Calculated properties

1. half-Heusler PbNiHf: DFT (r2SCAN) (remark: without LO-TO splitting) maximum zone-center phonon frequency (no LO-TO splitting) 214 cm⁻¹
2. gadolinium disilicate [C2/m, no. 12], -0.75% biaxial strain in the (100) plane: MACE-MPA-0 (machine-learned potential) (remark: without LO-TO splitting) maximum zone-center phonon frequency (no LO-TO splitting) 1019 cm⁻¹
3. ordered MoGe₀.₅Si₁.₅ [Cm, no. 8]: MACE-MPA-0 (machine-learned potential) formation enthalpy -0.41 eV atom⁻¹
4. Cu₁₀PtCo [C2/m, no. 12], at 6 GPa: WC magnetic moment per atom 0.10 μB per atom